monoclinic Mg2TiSn3O10 in No. 8
functional: LDA
lattice parameter a: 10.13 angstrom
b: 3.866 angstrom
lattice parameter c: 10.10 angstrom
ρ_calc: 5.146 g/cm³
nearest-neighbor distance averaged over all atoms: 1.966 angstrom
β (conventional cell): 90.45 degrees